DFT results

* bare copper(111), Hf(NO3)4 adsorbed on a full inhibitor layer of aniline (bound by aniline → C6H6N* + ½ H2; 5.4 per nm²), less one molecule per cell,, slab cell with a surface area of 1.48 nm²: r²SCAN+rVV10 shortest distance from the molecule's O to an inhibitor's H 2.52 Å, height of the precursor's Hf above the undisturbed layer's top heavy atom 4.0 Å, net Bader charge of the adsorbed molecule -0.21 e
* bare C54-TiSi2(001), tricarbonyl(trimethylenemethane)ruthenium adsorbed on a full inhibitor layer of butylphosphonic acid (bound by BuPO3H2 → PC4H10O3* + H*; 3.8 per nm²), less one molecule per cell,, 1.57 nm² cell: r²SCAN+rVV10 (remark: the slab has a lower form) shortest distance from the molecule's O to an inhibitor's H 2.40 Å, height of the precursor's Ru above the undisturbed layer's top heavy atom -1.8 Å, net Bader charge of the adsorbed molecule -0.01 e
* hydroxylated m-ZrO2(-111) with 4.5 bridging OH/nm², tricarbonyl(trimethylenemethane)ruthenium adsorbed on a full inhibitor layer of trimethoxy(propyl)silane (bound by Si(nPr)(OMe)3 + H* → SiC5H13O2* + CH4O; 2.3 per nm²), slab cell with a surface area of 1.33 nm²: r²SCAN+rVV10 shortest distance from the molecule's O to an inhibitor's H 2.54 Å, height of the precursor's Ru above the undisturbed layer's top heavy atom 1.6 Å, net Bader charge of the adsorbed molecule -0.01 e
* dried amorphous SiO2, with strained, exposed Si and 1.4 free OH per nm², MoO2Cl2 adsorbed on a full inhibitor layer of aniline (bound by aniline → C6H6N* + H*; 1.4 per nm²), 1.45 nm² cell: r²SCAN+rVV10 (remark: one patch of a glass that a learned potential made; the slab has a lower form) shortest distance from the molecule's O to an inhibitor's H 2.27 Å, shortest distance from the molecule's O to the surface's H 1.84 Å, shortest distance from the molecule's Mo to the surface's O 2.33 Å, height of the precursor's Mo above the undisturbed layer's top heavy atom -0.3 Å, net Bader charge of the adsorbed molecule -0.10 e
* bare TiN(100), tricarbonyl(trimethylenemethane)ruthenium adsorbed on a full inhibitor layer of butanethiol (bound by BuSH → C4H9S* + ½ H2; 5.6 per nm²), less one molecule per cell,, 1.78 nm² cell: r²SCAN+rVV10 (remark: the reference layer relaxed to a lower form) shortest distance from the molecule's O to an inhibitor's H 2.49 Å, height of the precursor's Ru above the undisturbed layer's top heavy atom 2.3 Å, net Bader charge of the adsorbed molecule -0.01 e
* bare ruthenium(0001), tricarbonyl(trimethylenemethane)ruthenium adsorbed on a full inhibitor layer of hexanethiol (bound by HexSH → C6H13S* + ½ H2; 5.7 per nm²), slab cell with a surface area of 1.57 nm²: r²SCAN+rVV10 shortest distance from the molecule's O to an inhibitor's H 2.69 Å, height of the precursor's Ru above the undisturbed layer's top heavy atom 3.9 Å, net Bader charge of the adsorbed molecule -0.01 e
* bare molybdenum(110), tricarbonyl(trimethylenemethane)ruthenium adsorbed on a full inhibitor layer of (dimethylamino)trimethylsilane (bound by SiMe3(NMe2) → SiC5H14N* + ½ H2; 2.0 per nm²), slab cell with a surface area of 1.54 nm²: r²SCAN+rVV10 (remark: it binds more strongly between the inhibitors; its electronic state is in doubt) shortest distance from the molecule's O to an inhibitor's H 2.46 Å, height of the precursor's Ru above the undisturbed layer's top heavy atom 1.9 Å, net Bader charge of the adsorbed molecule -0.03 e
* amorphous Al2O3 with 7.2 OH per nm², Mo(CO)6 adsorbed on a full inhibitor layer of (dimethylamino)dimethyl(octyl)silane (bound by SiMe2(nOct)(NMe2) + H* → SiC10H23* + C2H7N; 2.7 per nm²), less one molecule per cell,, 1.11 nm² cell: r²SCAN+rVV10 (remark: one patch of a glass that a learned potential made; the slab has a lower form) shortest distance from the molecule's O to an inhibitor's H 2.51 Å, height of the precursor's Mo above the undisturbed layer's top heavy atom 1.1 Å, net Bader charge of the adsorbed molecule -0.03 e
* Cu2O(100) with 5.6 bridging OH/nm² (model of native copper oxide), tricarbonyl(trimethylenemethane)ruthenium adsorbed on a full inhibitor layer of aniline (bound by aniline + OH* → C6H6N* + H2O; 4.2 per nm²), slab cell with a surface area of 1.43 nm²: r²SCAN+rVV10 shortest distance from the molecule's O to an inhibitor's H 2.63 Å, height of the precursor's Ru above the undisturbed layer's top heavy atom 2.7 Å, net Bader charge of the adsorbed molecule -0.02 e
* amorphous HfO2 film surface with an areal OH density of 6.7/nm², methoxo(methyl)bis(methylcyclopentadienyl)hafnium adsorbed on a full inhibitor layer of acetic acid (bound by AcOH + OH* → C2H3O2* + H2O; 6.7 per nm²), less one molecule per cell,, slab cell with a surface area of 1.19 nm²: r²SCAN+rVV10 (remark: one patch of a glass that a learned potential made) shortest distance from the molecule's O to an inhibitor's H 2.37 Å, height of the precursor's Hf above the undisturbed layer's top heavy atom 2.1 Å, net Bader charge of the adsorbed molecule 0.01 e
* bare tungsten(110), Mo(CO)6 adsorbed on a full inhibitor layer of butyl(dimethylamino)dimethylsilane (bound by SiMe2(nBu)(NMe2) → SiC8H20N* + ½ H2; 2.0 per nm²), slab cell with a surface area of 1.48 nm²: r²SCAN+rVV10 (remark: it binds more strongly between the inhibitors) shortest distance from the molecule's O to an inhibitor's H 2.52 Å, height of the precursor's Mo above the undisturbed layer's top heavy atom 0.1 Å, net Bader charge of the adsorbed molecule -0.09 e
* amorphous Si3N4, surface groups: 4.3 NH2/nm² + 4.3 NH/nm², Mo(CO)6 adsorbed on a full inhibitor layer of acetylacetone (enol) (bound by Hacac + NH2* → C5H7O2* + NH3; 3.4 per nm²), slab cell with a surface area of 1.16 nm²: r²SCAN+rVV10 (remark: one patch of a glass that a learned potential made; the slab has a lower form) shortest distance from the molecule's O to an inhibitor's H 2.51 Å, height of the precursor's Mo above the undisturbed layer's top heavy atom 3.0 Å, net Bader charge of the adsorbed molecule -0.02 e